Calculated properties

Task: estimate the r2SCAN+rVV10 result for MgB2O4 (No. 2).
Answer: shear modulus 38.1 GPa and modulus of elasticity in tension 98.2 GPa

Q: What does r2SCAN+rVV10 give for the gadolinium lutetium manganese iodide GdLuMn2I (No. 186)?
A: The shear modulus is 32.9 GPa and the modulus of elasticity in tension is 80 GPa.

Q: What does PBE give for fluorite-type PtSn2 (Fm-3m)?
A: The shear modulus is 25.8 GPa and the modulus of elasticity in tension is 71 GPa.

Q: What does r²SCAN give for cubic SnCsCl3 (No. 221)?
A: The shear modulus is 11 GPa and the modulus of elasticity in tension is 29 GPa.

Q: What does r²SCAN give for Ta6CN2 (No. 164)?
A: The shear modulus is 125.5 GPa and the modulus of elasticity in tension is 328 GPa.

Task: estimate the r2SCAN+rVV10 result for the rubidium silver sulfide RbAg3S2 (No. 12).
Answer: shear modulus 16 GPa and modulus of elasticity in tension 41 GPa

Task: estimate the r²SCAN result for Be4BN (No. 123).
Answer: shear modulus 110.4 GPa and modulus of elasticity in tension 273 GPa

Task: estimate the r²SCAN result for ScNi2CuAu2 intermetallic (No. 8).
Answer: shear modulus 63 GPa and modulus of elasticity in tension 167 GPa

Task: estimate the r²SCAN result for ZrRu6P4 (P-6m2).
Answer: shear modulus 105 GPa and modulus of elasticity in tension 279 GPa

Q: What does r2SCAN+U give for the strontium lead vanadium oxide SrPbV2O6 (No. 107)?
A: The shear modulus is 37.4 GPa and the modulus of elasticity in tension is 93.3 GPa.

Q: What does r²SCAN give for WRb2Br6Cl (No. 141)?
A: The shear modulus is 3 GPa and the modulus of elasticity in tension is 8 GPa.

Q: What does r²SCAN give for Gd3Au4Bi4 (P-43m)?
A: The shear modulus is 21 GPa and the modulus of elasticity in tension is 56 GPa.